DFT results

According to r2SCAN, the P-Sn pair (P_{Si}–Sn_{Si}) in alpha-quartz silicon(IV) oxide (ground-state configuration in each charge state) (remark: the supercell may bias an open shell's anisotropy; not checked against measurements) has a lowest eigenvalue of the elastic dipole tensor in charge state 0 (positive for lattice expansion) of -1.5 eV, a P2 (q = 0), elastic dipole tensor eigenvalue with P1 ≤ P2 ≤ P3 (positive for expansion) of 4.5 eV and a largest eigenvalue of the defect force-dipole tensor at charge 0 (positive when the defect expands the lattice) of 9.8 eV.
According to DD-r2SCAN, the Mg-Si pair (Mg_{Si}–Si_{C}) in 4H-carborundum (ground-state configuration in each charge state) (remark: not checked against measurements) has a lowest principal value of the defect elastic dipole, q = -1, Fermi energy at the valence-band maximum (expansion positive) of 17.3 eV, a middle eigenvalue of the elastic dipole tensor, charge state -1, EF at the valence band maximum (positive for lattice expansion) of 35.9 eV and a maximum principal elastic dipole, charge -1, EF − E_VBM = 0 (positive for expansion) of 35.9 eV.
At the PBEsol level, an Au interstitial in θ-aluminum(III) oxide (in the energetically most favorable arrangement on its migration route) (remark: a rival form or path lies close; not checked against measurements) shows a lowest principal value of the defect elastic dipole, q = +1, Fermi energy at the valence-band maximum (expansion positive) of 17.1 eV, a middle eigenvalue of the elastic dipole tensor, charge state +1, EF at the valence band maximum (positive for lattice expansion) of 23.2 eV and a maximum principal elastic dipole, charge +1, EF − E_VBM = 0 (positive for expansion) of 29.9 eV.
According to r2SCAN, a Co substitutional on Al in rhombohedral lanthanum aluminium oxide [R3̄c] (ground-state configuration in each charge state) (remark: rough, as the host's stress is far from linear; the supercell may bias an open shell's anisotropy; not checked against measurements) has a lowest principal value of the defect elastic dipole, q = -1, Fermi energy at the valence-band maximum (expansion positive) of 9.3 eV, a middle eigenvalue of the elastic dipole tensor, charge state -1, EF at the valence band maximum (positive for lattice expansion) of 11.5 eV and a maximum principal elastic dipole, charge -1, EF − E_VBM = 0 (positive for expansion) of 11.5 eV.